According to r²SCAN, Sc3Ir2Ge3 (space group Cmcm) has a magnetic moment per atom of 0.00 μB/atom.
According to HSE, Bi₂O₁₁Te₄ (space group P2₁/c) has a magnetic moment per atom of 0.00 μB/atom.
According to r²SCAN, SrAu11Sn (space group C2/m) has a magnetic moment per atom of 0.00 μB/atom.
At the r²SCAN level, lanthanum holmium silicide (LaHo₂Si₄) (space group Immm) (remark: 4f moments left out) shows a magnetic moment per atom of 0.00 μB/atom.